SrZnOTe [P63mc]
functional: GGA-PBEsol
wavenumber of the lowest-lying optical phonon at the Brillouin zone centre (negative if imaginary): 41.35 cm⁻¹
relative permittivity εr (electronic contribution, averaged over directions): 6.197
zero-frequency electronic refractive index (directional average): 2.490

AlB3P2As2 [#156], -2% (0001) biaxial strain
functional: HSE
wavenumber of the lowest-lying optical phonon at the Brillouin zone centre (negative if imaginary): 67.27 cm⁻¹

Ga2O3 [R3m]
functional: r²SCAN
wavenumber of the lowest-lying optical phonon at the Brillouin zone centre (negative if imaginary): 130.1 cm⁻¹
direction-averaged lattice contribution to the thermal conductivity at 300 K: 7.697 W/m·K
phonon thermal conductivity perpendicular to the c-axis at 300 K: 7.723 W/m·K
c-axis lattice thermal conductivity at 300 K: 7.644 W/m·K
average κL at 300 K (isotopically pure): 7.733 W/m·K
measured: Ga2O3 (β, C2/m): thermal conductivity = 21 W/(m K), thermal conductivity = 0.2 W/(cm K)

HgAu2ZnGa [#156]
functional: r²SCAN
wavenumber of the lowest-lying optical phonon at the Brillouin zone centre (negative if imaginary): 29.93 cm⁻¹

Sc4BiSb3Te4 [I4mm], on the lattice of Sc4BiSb3Se4
functional: r²SCAN
wavenumber of the lowest-lying optical phonon at the Brillouin zone centre (negative if imaginary): 52.37 cm⁻¹

RbKZnSn [#11], +2.4% (001) biaxial strain
functional: r²SCAN
wavenumber of the lowest-lying optical phonon at the Brillouin zone centre (negative if imaginary): 41.60 cm⁻¹

Hf2TeSe4S2 [#5]
functional: rVV10
wavenumber of the lowest-lying optical phonon at the Brillouin zone centre (negative if imaginary): 38.76 cm⁻¹

TaMoGe2Si2 [#38]
functional: HSE
wavenumber of the lowest-lying optical phonon at the Brillouin zone centre (negative if imaginary): 138.4 cm⁻¹

BeAuVO4 [I-4]
functional: r²SCAN
wavenumber of the lowest-lying optical phonon at the Brillouin zone centre (negative if imaginary): -71.80 cm⁻¹
relative permittivity εr (electronic contribution, averaged over directions): 5.239
zero-frequency electronic refractive index (directional average): 2.289

TaRuN [P4/nmm]
functional: GGA-PBEsol
wavenumber of the lowest-lying optical phonon at the Brillouin zone centre (negative if imaginary): 70.08 cm⁻¹

Ag2SnPbBr6 [#8], +2% (001) biaxial strain
functional: GGA-PBEsol
wavenumber of the lowest-lying optical phonon at the Brillouin zone centre (negative if imaginary): 12.14 cm⁻¹
relative permittivity εr (electronic contribution, averaged over directions): 4.661
zero-frequency electronic refractive index (directional average): 2.159

BaSrAsI [#160], biaxially strained by +1.6% in the (11-20) plane, cell otherwise fixed
functional: HSE
wavenumber of the lowest-lying optical phonon at the Brillouin zone centre (negative if imaginary): 43.27 cm⁻¹

MgZn5S4Te2 [#8]
functional: PET-MAD-S 1.6 (machine-learned potential)
wavenumber of the lowest-lying optical phonon at the Brillouin zone centre (negative if imaginary): 48.82 cm⁻¹

PbHg2MgTe4 [#82]
functional: HSE
wavenumber of the lowest-lying optical phonon at the Brillouin zone centre (negative if imaginary): 23.55 cm⁻¹

CaFeO4 [I41/a]
functional: GGA-PBEsol
wavenumber of the lowest-lying optical phonon at the Brillouin zone centre (negative if imaginary): 114.0 cm⁻¹

Sb3AlNAs3 [#8]
functional: r²SCAN
remark: doubtful: it relaxed to a cell whose proportions differ from the given one's by over 8%
wavenumber of the lowest-lying optical phonon at the Brillouin zone centre (negative if imaginary): 28.87 cm⁻¹

YLiGa [#194], at a pressure of 4 GPa
functional: HSE
wavenumber of the lowest-lying optical phonon at the Brillouin zone centre (negative if imaginary): 79.38 cm⁻¹

K2CuIrH6 [#164], biaxially strained by +1% in the (0001) plane, cell otherwise fixed
functional: MACE-MPA-0+D3(BJ) (machine-learned potential)
wavenumber of the lowest-lying optical phonon at the Brillouin zone centre (negative if imaginary): -66.23 cm⁻¹

MgAg2SiSe4 [#82]
functional: HISS
wavenumber of the lowest-lying optical phonon at the Brillouin zone centre (negative if imaginary): 31.08 cm⁻¹

InAlPAs [#156], at a pressure of 1 GPa
functional: GGA-PBEsol
wavenumber of the lowest-lying optical phonon at the Brillouin zone centre (negative if imaginary): 55.73 cm⁻¹
direction-averaged lattice contribution to the thermal conductivity at 300 K: 29.51 W/m·K
phonon thermal conductivity perpendicular to the c-axis at 300 K: 30.45 W/m·K
c-axis lattice thermal conductivity at 300 K: 27.62 W/m·K
average κL at 300 K (isotopically pure): 29.58 W/m·K

Ru2SiP [#123]
functional: rev-vdW-DF2
wavenumber of the lowest-lying optical phonon at the Brillouin zone centre (negative if imaginary): 126.4 cm⁻¹

Al3Ga2As5 [#44]
functional: r²SCAN
wavenumber of the lowest-lying optical phonon at the Brillouin zone centre (negative if imaginary): 68.25 cm⁻¹

In2GaAlAs3P [#8], +1% (001) biaxial strain
functional: GGA-PBEsol
wavenumber of the lowest-lying optical phonon at the Brillouin zone centre (negative if imaginary): 50.25 cm⁻¹

CdAlSiN3 [#4], +3% (100) biaxial strain
functional: GGA-PBEsol
wavenumber of the lowest-lying optical phonon at the Brillouin zone centre (negative if imaginary): 105.8 cm⁻¹

Cs2Na2HgP2 [#166]
functional: BLYP+D3(BJ)
wavenumber of the lowest-lying optical phonon at the Brillouin zone centre (negative if imaginary): 34.97 cm⁻¹

SbNTe [#14], +2% (001) biaxial strain
functional: PET-OMat-S+D3(BJ) (machine-learned potential)
remark: doubtful: it relaxed to a cell whose proportions differ from the given one's by over 8%
wavenumber of the lowest-lying optical phonon at the Brillouin zone centre (negative if imaginary): -40.47 cm⁻¹

LaScPS [#160]
functional: PET-OMAD-S (machine-learned potential)
wavenumber of the lowest-lying optical phonon at the Brillouin zone centre (negative if imaginary): 137.9 cm⁻¹

Hf2PdAl3 [#166]
functional: rev-vdW-DF2
wavenumber of the lowest-lying optical phonon at the Brillouin zone centre (negative if imaginary): 101.9 cm⁻¹

RbLaSnBr6 [#149], biaxially strained by +2% in the (11-20) plane, cell otherwise fixed
functional: GGA-PBEsol
wavenumber of the lowest-lying optical phonon at the Brillouin zone centre (negative if imaginary): 18.40 cm⁻¹
relative permittivity εr (electronic contribution, averaged over directions): 3.332
zero-frequency electronic refractive index (directional average): 1.825

V4InGeN2 [#187]
functional: GGA-PBEsol
wavenumber of the lowest-lying optical phonon at the Brillouin zone centre (negative if imaginary): 77.62 cm⁻¹
phonon-limited in-plane resistivity ρab at 300 K: 31.91 μΩ-cm
phonon-limited resistivity along the c axis at 300 K: 189.2 μΩ-cm
electron-phonon interaction constant lambda: 0.653
electron mean free path λ (300 K): 2.538 nm

CaSc2ZrO6 [#146], at a pressure of 5 GPa
functional: r²SCAN
wavenumber of the lowest-lying optical phonon at the Brillouin zone centre (negative if imaginary): 184.8 cm⁻¹
relative permittivity εr (electronic contribution, averaged over directions): 4.190
zero-frequency electronic refractive index (directional average): 2.047
optical birefringence (extraordinary minus ordinary): -0.071

Sr2PdSe [#166]
functional: GGA-PBEsol
wavenumber of the lowest-lying optical phonon at the Brillouin zone centre (negative if imaginary): 83.49 cm⁻¹